1. an O vacancy with added N near the interface of SiO2 on Si0.75Ge0.25(001) strained to Si, 0.3 Å into the Si0.75Ge0.25 from interface 1: HISS (remark: one site in one model; a metastable level in HSE06; the defect moves or rebonds away from this site; the same calculation in HSE06 missed its lab check) +1/0 trap level above the Si$_{0.75}$Ge$_{0.25}$ valence band edge 0.38 eV